abstraction CoH(PF3)4(g) + OH(g) → Co(PF3)4(g) + H2O(g) by ωB97X-D3(BJ) => q_Hirshfeld(Co) in product 1 -0.24 e, r(O–H) for the bond formed in the second product 0.96 Å, Mayer bond order (MBO) of the newly formed O–H bond in the second product 1.00, Hirshfeld charge on O in the second product -0.33 e